Calculated properties

## fluorinated α-Al2O3 (0001) surface with an F coverage of 15.3 nm⁻², ligand transfer F* + Al(CH3)3 → CH3* + AlF(CH3)2, which hands CH3 to a top Al atom (originally bonded to 3 O and 3 F; already with 1 CH3 in place of as many F), surface unit cell of 1.37 nm²
ωB97M-V//r2SCAN+rVV10 results
remark: not checked against measurements
binding energy of the reactant on the surface before reaction (negative if bound): -0.48 eV
ΔE (separated reactants → separated products, most stable surface structure found): 1.06 eV

## Si(111) terminated with one H per outermost Si atom, etch step (*Si)2SiBr2 + Br2(g) → (*Si)SiBr3 + *SiBr (Br2 breaking the Si-Si back bond; once the site has reacted with 1 HBr), surface unit cell of 1.15 nm²
RPBE//r2SCAN+rVV10 results
remark: not checked against measurements
binding energy of the reactant on the surface before reaction (negative if bound): 0.06 eV

## H-terminated Ge(001)-(2×1) except at the reaction site, reaction SiF4(g) → SiF3* + F* (dissociative adsorption) at the two atoms of one dimer (bare Ge and bare Ge), surface cell area 2.56 nm²
RPBE//r2SCAN+rVV10 results
remark: not checked against measurements
pre-reaction adsorption energy, negative when bound: 0.24 eV
overall reaction energy, from the separated reactants to the product: -0.09 eV

## amorphous Si3N4 surface terminated with 4.3 NH2 and 4.3 NH per nm², etch step (*N)SiF3 + HF(g) → *NH + SiF4(g) (HF breaking the last Si-N back bond, with a neighbouring group of the surface as the proton's relay; once the site has reacted with 2 HF), Si site, reactant r(Si-F) = 1.58, 1.58, 1.58 Å and r(Si-N) = 1.67 Å, rupture of the 1.67 Å bond, A_cell = 1.16 nm²
r2SCAN+rVV10 results
remark: not checked against measurements; one patch of a glass that a learned potential made; one site of one small amorphous model; the surface is metastable, as it has a lower form
initial-state adsorption energy E_ad (negative for binding): -0.81 eV
ΔE_r for the most favorable site identified (isolated reactants → isolated products): -0.14 eV

## hydroxylated β-Ga2O3(010) with 5.8 terminal and 5.8 bridging OH/nm², reaction O-ZnCl* + H2O → O-Zn(OH)* + HCl (co-reactant's ligand exchange; following O-H* + ZnCl2 → O-ZnCl* + HCl; the grafted Zn is bonded to one O and two OH of the surface), surface cell area 1.37 nm²
HSE06-D3(BJ)//r2SCAN+rVV10 results
remark: not checked against measurements; the reference surface relaxed to a lower form
pre-reaction adsorption energy, negative when bound: -0.76 eV
reaction energy ΔE, separated reactants → separated products: 1.08 eV
energy of the separated products relative to the separated reactants, at the best site found: 0.89 eV
E_rxn with the gaseous product still adsorbed, relative to the separated reactants: 0.82 eV
ΔE_des of the gaseous product: 0.26 eV

## low-cristobalite SiO2(101) with 4.9 NH2 per square nanometre, etch step (*O)3SiF + H2O(g) → (*O)2SiF(OH) + *OH (H2O breaking the Si-O back bond), 1.63 nm² supercell
HSE06-D3(BJ)//r2SCAN+rVV10 results
remark: not checked against measurements; the surface is metastable, as it has a lower form
initial-state adsorption energy E_ad (negative for binding): -0.50 eV
energy of the product state with respect to the non-interacting reactants: -0.12 eV

## bixbyite-structured In2O3 (111) surface without adsorbates, etch step Cl2(g) → Cl (on 1 In and 1 O) + Cl (on 2 In), with the surface's In-O parted (Cl2 breaking its Cl-Cl bond), 1.78 nm² supercell
RPBE//r2SCAN+rVV10 results
remark: not checked against measurements
initial-state adsorption energy E_ad (negative for binding): 0.07 eV
energy of the product state with respect to the non-interacting reactants: -0.35 eV
energy of the same dissociation relative to the separated reactants, product in its lowest-energy structure found even if bonded otherwise than in the equation: -0.98 eV

## otherwise bare GaN(10-10), reaction N2H4(g) + Cl* → N2H3* + HCl(g) (exchange with a surface group; the molecule's H atom bonds to the surface group's Cl atom, and the rest of the molecule stays on the surface) at a surface Ga atom, neighbouring N capped by H, 1.32 nm² simulation cell
ωB97M-V//r2SCAN+rVV10 results
remark: not checked against measurements
pre-reaction adsorption energy, negative when bound: -2.31 eV
reaction energy ΔE, separated reactants → separated products: 0.46 eV

## Si0.5Ge0.5(100)-(2×1), with one H on each dimer atom, reaction Si-H* + SiH2(NEt2)2 → Si-SiH2(NEt2)* + HNEt2 (ligand exchange on a hydrogen-ended surface), 1.22 nm² cell
ωB97M-V//r2SCAN+rVV10 results
remark: not checked against measurements; one random arrangement of the alloy
pre-reaction adsorption energy, negative when bound: -0.80 eV
reaction energy ΔE, separated reactants → separated products: 0.09 eV

## 4H-SiC(0001), with one H on each top Si atom, etch step (*C)3Si• + SF4(g) → (*C)3SiF + SF3(g) (the dangling bond taking F from SF4), 0.98 nm² cell
r2SCAN+rVV10 results
remark: not checked against measurements; on the hexagonally stacked one of this polytype's two terraces
initial-state adsorption energy E_ad (negative for binding): -0.35 eV
energy of reaction from infinitely separated reactants to surface-bound products prior to desorption: -2.80 eV

## (001) surface of monoclinic HfO2, hydroxylated with 7.6 bridging OH per nm², reaction O-H* + Zr(NMe2)4 → O-Zr(NMe2)3* + HNMe2 (first ligand exchange), 1.06 nm² surface cell
RPBE//r2SCAN+rVV10 results
remark: not checked against measurements; crowded by its periodic images
reactant E_ad (negative for exothermic adsorption): 1.54 eV

## clean AlN(10-10), etch step NF3(g) → 3 F (each on 1 Al) + N (on 1 Al and 1 N), with the surface's Al-N formed, and Al-N, Al-N and Al-N parted (NF3 breaking its N-F bond), 0.93 nm² supercell
HSE06-D3(BJ)//r2SCAN+rVV10 results
remark: not checked against measurements; crowded by its periodic images
initial-state adsorption energy E_ad (negative for binding): -0.47 eV
energy of the product state with respect to the non-interacting reactants: -10.34 eV